Calculated properties

Compound	Functional	Shortest Al–Mo bond length between adsorbate and surface [Å]	Shortest N–Mo bond length between adsorbate and surface [Å]	d_Al–N of the adsorbed species [Å]	r_max(C–N), adsorbate-internal bonds [Å]
Al(N(CH3)2) adsorbed on Mo(321)	rev-vdW-DF2	2.62	2.29	1.93	1.48